First-principles data

PET-OMat-S (machine-learned potential) gives CeRu₂Si₂ in I4/mmm a min. optical phonon freq. at Γ (imag. as negative) of 106.5 cm^-1. GGA-PBEsol gives HfNF in F4̄3m (-3.6% uniaxial strain along [111], other dimensions held) a min. optical phonon freq. at Γ (imag. as negative) of 273.4 cm^-1 and a mean electronic dielectric constant ε_∞ of 6.117. GGA-PBEsol predicts that a 2D form of BiSbSe₃ (+1% biaxial strain in its plane) has a min. optical phonon freq. at Γ (imag. as negative) of 45.76 cm^-1. GGA-PBEsol predicts that ordered Sn₀.₅Si₀.₅O₂ in I4̄ has a min. optical phonon freq. at Γ (imag. as negative) of 119.9 cm^-1, a mean electronic dielectric constant ε_∞ of 2.632, a zero-frequency electronic refractive index (directional average) of 1.622 and a n_e − n_o of 0.018. TPSS predicts that merenskyite (palladium ditelluride) (at 8 GPa) has a min. optical phonon freq. at Γ (imag. as negative) of 93.75 cm^-1. GGA-PBE predicts that perovskite potassium magnesium hydride (+1.5% biaxial strain in the (001) plane) has a min. optical phonon freq. at Γ (imag. as negative) of 175.5 cm^-1. MACE-MPA-0 (machine-learned potential) predicts that γ-titanium aluminide (-1.2% biaxial strain in the (100) plane) has a min. optical phonon freq. at Γ (imag. as negative) of 237.5 cm^-1. SevenNet-l3i5 (machine-learned potential) predicts that AgAuCu₂Sn₄ in P3m1 has a min. optical phonon freq. at Γ (imag. as negative) of 42.44 cm^-1. PET-OMAD-S (machine-learned potential) predicts that Sn2Hf3Ge5 in R3m has a min. optical phonon freq. at Γ (imag. as negative) of -26.07 cm^-1. r²SCAN+rVV10 gives Pb2SSe in R-3m a min. optical phonon freq. at Γ (imag. as negative) of 49.06 cm^-1. SevenNet-l3i5 (machine-learned potential) predicts that Fe₂RuGa in Fm3̄m has a min. optical phonon freq. at Γ (imag. as negative) of -52.55 cm^-1. As measured, unstrained NaMgF3 (orthorhombic perovskite (neighborite), Pnma) has a refractive index of 1.364 (at 589 nm). GGA-PBEsol predicts that perovskite sodium magnesium fluoride in Pnma (+1.5% biaxial strain in the (001) plane) has a min. optical phonon freq. at Γ (imag. as negative) of 88.24 cm^-1, a mean electronic dielectric constant ε_∞ of 1.983 and a zero-frequency electronic refractive index (directional average) of 1.408.